First-principles data

Q: What does ωB97M-V//ωB97X-D3(BJ) give for the reaction Rh(acac)(cod)(g) + SiHCl3(g) → Rh(SiCl3)(cod)(g) + Hacac(g) (Hacac: acetylacetone (enol), acac: acetylacetonate, cod: 1,5-cyclooctadiene) (remark: not checked against measurements)?
A: The transition-state enthalpy at 298 K (relative to the separated reactants, singlet path, step 1 of 2) is 22.5 kJ/mol.